Simulation summary

Task: estimate the ωB97M-V//r2SCAN+rVV10 result for the etch step (*Si)3SiH + HF(g) → (*Si)2SiHF + *SiH (HF breaking the Si-Si back bond) on Si(111), with one H on each top Si atom (1.15 nm² cell) (remark: not checked against measurements).
Answer: ΔE_ads before reaction (negative if bound) -0.11 eV and energy change from the separated reactants to the product -0.33 eV

Q: What does rev-vdW-DF2 give for an ordered monolayer of the carboxylic acid C11H5F17O2 (R-COOH → RCOO* + ½ H2, R = 1H,1H,2H,2H-perfluorodecyl) on pristine Cu(111) (surface density 2.6 molecules per nm², 1 in each cell) (remark: not checked against measurements)?
A: The SAM formation energy per molecule vs the unfunctionalized surface and gas-phase precursor (negative if exothermic) is -1.07 eV, the SAM formation energy per area vs the unfunctionalized surface and gas-phase precursor (favorable when negative) is -2.8 eV/nm² and the work function Φ of the uncoated substrate is 5.08 eV.

Q: What does transition-state theory on rev-vdW-DF2//r2SCAN+rVV10 give for bis(ethylcyclopentadienyl)ruthenium adsorbed on a full inhibitor layer of pivalic acid (bound by tBuCOOH + OH* → C5H9O2* + H2O; 2.8 per nm²) on OH-terminated amorphous SiO2 (4.1 OH nm⁻²) (1.45 nm² surface unit cell, gas-phase pressure of 10 Pa) (remark: not checked against measurements; one patch of a glass that a learned potential made; the slab has a lower form; with estimated vibrations)?
A: The base-10 logarithm of the equilibrium fractional coverage of the intact adsorbate at 250 °C, without reactions is -9.7.

Task: estimate the r2SCAN + Landauer transport result for Ru(0001) / 7-atomic-plane TaN(111) (rock salt, Ta termination) / Ru(0001), with hcp Ru (layers given from bottom to top, coincidence supercell of 4:3:4 surface cells, strain ≤ 0.3%, close-packed directions rotated by 30° then 30° from one crystal to the next) (remark: this method missed its lab check on sharp joins of pure metals; an idealized interface).
Answer: area-specific resistance 1.17 fΩ m², 1 − T̄ (T̄ = mean electron transmission probability) 66.0 % and Landauer conductance divided by cross-sectional area 0.5660 ×10¹⁵ S/m²